When an interstitial silicon atom in Zn₄SeS₃ (P4̄3m) (atomically ordered alloy) is calculated with DFT-r2SCAN (remark: the guest may have taken a host atom's site), the Bader charge of the Si atom (defect charge +4) is 2.59 e. We ran r2SCAN+rVV10 on a neutral Si atom on Ga's site in bare GaSb(110) surface (1.58 nm² surface cell) and found that its Bader charge of the Si atom (in the top atomic layer) is 0.06 e, its Bader charge of the Si atom (in the second atomic layer) is 0.16 e, its Bader charge of the Si atom (in the third atomic layer) is 0.17 e, its Bader charge of the Si atom (in the fourth atomic layer) is 0.17 e and its Bader charge of the Si atom (in the sixth atomic layer) is 0.16 e. When tellurium-site silicon in rhombohedral Bi₂Te₃ (Wyckoff 6c, local environment 3 × Bi and 2 × Te, avg. neighbor distance 3.36 Å) is calculated with r2SCAN+rVV10, the Bader charge of the Si atom (defect charge +4) is 0.46 e, the Bader charge of the Si atom (defect charge 0) is -0.04 e and the Bader charge of the Si atom (defect charge -2) is -0.18 e. When antimony-site silicon in Al₈SbAs₇ (F4̄3m) (atomically ordered alloy) is calculated with DFT-r2SCAN, the Bader charge of the Si atom (defect charge 0) is -2.23 e and the Bader charge of the Si atom (defect charge -1) is -2.45 e. We ran DFT-r2SCAN on lanthanum-site silicon in rhombohedral LaAlO₃ and found that its Bader charge of the Si atom (defect charge +1) is 3.25 e and its Bader charge of the Si atom (defect charge -1) is 1.70 e.